PBEsol ΔSCF on r2SCAN+rVV10 geometries gives a W atom (in Cl4W; bonded to 4 Cl, and to 3 Pt of the surface) of the adsorbed product of the step WCl5 → WCl4* + Cl* on bare Pt(111) surface (adsorbate coverage of 0.94 per nm²) (remark: not checked against measurements; the program warned about the relaxation's electronic state; the product may have lower forms; less sure for a transition metal in a compound) a W 4f7/2 BE shift from W with 6 bonded F neighbors in WF₆ vapor (WF of the adsorbate-free surface added) of -6.44 eV.